DFT results

| compound | space group | system | functional | remark | result |
|---|---|---|---|---|---|
| gallium(III) phosphide | - | gallium monovacancy (VGa), q = 0, S = 3/2, approximately Td symmetry | DFT-HSE06 | such values missed their lab check; not corrected for spin contamination; values under 150 MHz may be the supercell's | spin-spin contribution to the zero-field splitting D 0.00 MHz; magnitude of the zero-field splitting parameter E (spin-spin contribution only) 0.00 MHz |
| As_Si substitutional defect at the coincidence-site-lattice interface of Si-terminated CoSi2(111) and Ti(0001) | - | areal solute density 1/0.86 nm⁻², commensurate 7:12 surface cells, θ = 10.9°, ε(Ti) = -2.2%, -2.2% | DFT-PBEsol | the same calculation in r2SCAN missed its lab check; an idealized interface, with no sites tried inside the Ti; the partner has distorted; the fracture surfaces are metastable; the interface was relaxed in a higher electronic state; the conductor would break within itself first | Rice-Wang change in work of separation per solute atom, solute on the Ti fracture surface (negative if embrittling) -0.86 eV |
| amorphous In-Ga-Zn-O (In:Ga:Zn = 1:3:6) | - | In atom (bonded to 6 O; 2.71 Å from the defect) at interstitial H (charge -1; as a hydroxyl; nearest metals Zn at 2.4 Å, Zn at 2.7 Å, In at 2.7 Å, In at 2.7 Å and In at 2.8 Å) | LAK on r²SCAN geometries | such values missed their lab check, which had only other elements; a learned potential made the glass; metals trap two of the electrons, and in HSE06 such forms are almost never as stable as charge +1; includes a lasting rearrangement of the glass | QCC C_Q for In-115 187 MHz |
| cluster of 5 Cu atoms on the bare monoclinic ZrO2(-111) surface | - | most stable configuration found, no reaction with the surface | rev-vdW-DF2 | the same calculation in r2SCAN+rVV10 missed its lab check | energy released per atom when isolated adatoms aggregate into the cluster (positive if exothermic) 1.14 eV; energy to remove one atom from the cluster as an isolated adatom 1.27 eV; energy per metal atom referenced to the bulk phase of the metal 1.21 eV; per-atom atomization energy of the supported cluster, to free atoms and the bare surface 2.39 eV; energy to split into supported clusters of 3 and 2 atoms 1.25 eV |
| maslovite (BiPtTe) | - | DFT-r2SCAN optimised crystal structure | LAK | without dispersion, so weakly bound layers or chains may lie too far apart | product of bulk resistivity and electron mean free path, ρ₀λ, for constant mean free path 19.5 ×10⁻¹⁶ Ω m² |
| tetragonal (P42/nmc) HfO2 with Si on 6.25% of the cation sites | - | clamped to the polar phase's (001) plane at +1% biaxial strain, in its own lowest orientation, one quasi-random Hf30Si2O64 cell | DFT (LDA) | not checked against measurements; the tetragonal cell is distorted, and is tetragonal only on average | shortest lattice parameter of the pseudocubic cell 4.967 Å; intermediate axis length of the pseudocubic unit cell 4.998 Å; length of the longest pseudocubic cell edge 5.259 Å |
| gaseous ZnH(SH) | - | name: hydrido(sulfanyl)zinc | ωB97M-V//ωB97X-D3(BJ) | - | ΔE_relax (cation, neutral geometry → cation geometry) -0.13 eV |
| ZrSiO4 in the amorphous state | - | reaction Zr-O + H2O → Zr-OH + H-O of one molecule with one Zr-O bond, local geometry of one site picked for a low-energy final state: 2.02 Å bond from the attacked Zr (6 O ligands) to the leaving O (bound to 3 Zr, angles to the bond 92° and 159°) | transition-state theory on r²SCAN+rVV10 | not checked against measurements; a learned potential made the glass; other bonds change too; the search is unsure in glasses with a metal; rough, as the saddle's unstable mode wasn't resolved; the attacked bond doesn't fully break; a higher saddle may lie on the way; no tunnelling or back reaction | log10 of the reaction rate per bond in s⁻¹ at 400 °C, in equilibrium with the gas at 1 bar -2.1; log10 of the reaction rate per bond in s⁻¹ at 900 °C, in equilibrium with the gas at 1 bar 0.5 |
| Ag in place of one Al atom 2.8 Å below the Al-terminated RuAl(100) surface | - | - | r²SCAN+rVV10 on rescaled rev-vdW-DF2 geometries | the same calculation in rev-vdW-DF2 missed its lab check on pure metals | Ag-for-Al substitution energy vs. solid silver and aluminum 3.40 eV; solute segregation energy (zero at the corresponding site 5.8 Å deep, negative where this site is more stable) -0.31 eV |
| unsupported (-101) nanosheet comprising 8 cationic layers of m-HfO2 (P21/c) | - | clean film held at +3% biaxial lattice strain | r²SCAN+rVV10 | not checked against measurements | average cation Bader charge in cation layer 1 from the surface (averaged over both surfaces) 2.58 e; average cation Bader charge in cation layer 2 from the surface (averaged over both surfaces) 2.65 e; average cation Bader charge in cation layer 3 from the surface (averaged over both surfaces) 2.66 e; average cation Bader charge in cation layer 4 from the surface (averaged over both surfaces) 2.66 e |
| Al silicate Al-O bond cleavage by NH3 (Al(OH)2(H2O)-OSi(OH)3 cluster, water as solvent) | - | with 3 extra explicit water molecules and 1 M etchant, route where the new group first attaches to the metal | PBE0-D3(BJ)/SMD//B3LYP-D4 | this method missed its lab check; includes the metal's uptake of water; the metal may hold too few waters; forms with a further bridge, which can be much lower, were left out | reactant-complex free energy at 25 °C, referenced to the free reactants -43.8 kJ mol⁻¹; G_rel of the 1st TS (forming Al–N bond, 25 °C, zero at separated reactants) 7.1 kJ mol⁻¹; Gibbs free energy of the first intermediate (bond intact, new non-water ligand on the metal) relative to the separated reactants at 25 °C -22.7 kJ mol⁻¹; Gibbs energy ΔG at 25 °C of transition state 2 (2 hydrogen transfers) referenced to infinitely separated reactants 13.1 kJ mol⁻¹; Gibbs free energy of the second intermediate (bond intact, new non-water ligand on the metal) relative to the separated reactants at 25 °C 0.6 kJ mol⁻¹; Gibbs energy ΔG of the Al–O bond-breaking transition state TS3 at 25 °C referenced to infinitely separated reactants 10.6 kJ mol⁻¹ |
| diamond cubic Si | Fd-3m | interstitial Mn, net spin 4 μB at charge +1 and 3 μB at charge 0 | DFT-HSE06 | such energies were too low in their lab check | vertical photoluminescence energy for electron capture at charge +1 0.10 eV; vertical excitation energy from the defect level to the CBM, initial charge state 0 0.24 eV; vertical optical emission energy, defect to valence band, charge 0 before capture 0.90 eV; Franck-Condon photoionization energy for hole release from charge +1 1.04 eV |